Calculated properties

Q: What does r2SCAN give for CaNiSn (P4/nmm) ([001] axis strained uniaxially by -1%)?
A: The a-axis lattice constant is 4.460 Å, the c-axis length is 6.736 Å, the calculated density is 5.391 g cm⁻³, the mean nearest-neighbor separation is 2.740 Å, the shortest Ca–neighbor distance in the first coordination shell is 3.060 Å and the longest Ca–X distance (X = first-shell neighbor) is 3.391 Å.

Task: estimate the HSE06 result for In2GaP2As (Cm).
Answer: volume per atom 24.7 Å³ per atom

Task: estimate the PET-OMat-S (machine-learned potential) result for Rb$_{4}$PtAs$_{2}$ (R$\bar{3}$m) (pressure: 6 GPa).
Answer: volume per atom 32.2 Å³ per atom

Q: What does PBEsol+DMFT give for Fe4Pt6CoNi (P4/mmm)?
A: The long-time d-shell moment in the paramagnet (maximum over sites) is 2.563 Bohr magnetons and the largest instantaneous d-electron local moment is 2.807 Bohr magnetons.

Q: What does rVV10 give for HfZrSe$_{2}$Te$_{2}$ (C2/m)?
A: The near-Fermi-level density of states (DOS, window half-width ≈ 0.2 eV) is 0.167 states/eV per atom.

Q: What does PBEsol give for Pb$_{2}$CdSnTe$_{4}$ (R3m) ([0001] axis strained uniaxially by -1.5%)?
A: The calculated band gap is 0.16 eV.

Task: estimate the r2SCAN result for CrIr3Ru2 (Amm2) (-1% uniaxial strain along [010]).
Answer: a-axis lattice constant 4.287 Å, cell length b 2.678 Å, c-axis length 14.09 Å, calculated density 17.06 g cm⁻³, mean nearest-neighbor separation 2.632 Å and shortest Ru–neighbor distance in the first coordination shell 2.614 Å

Q: What does TASK give for tin monoxide (Pmn2$_{1}$) (under biaxial strain of -1% in the (100) plane)?
A: The electron band mass is 0.36 m₀.

Q: What does PBEsol give for MnRh$_{5}$Au$_{2}$ (I4/mmm) (remark: not the ground state)?
A: The formation energy per atom is 0.02 eV per atom.

Q: What does AM05 give for CsBe4As3 (P4/mmm)?
A: The calculated E$_{g}$^dir is 0.655 eV.

Q: What does r2SCAN give for ZrNbC (P$\bar{3}$m1)?
A: The near-Fermi-level density of states (DOS, window half-width ≈ 0.4 eV) is 0.648 states/eV per atom.

Q: What does EAM (force field) give for W$_{2}$Pt$_{3}$ (P3m1) (pressure: 12 GPa)?
A: The volume per atom is 15.1 Å³ per atom.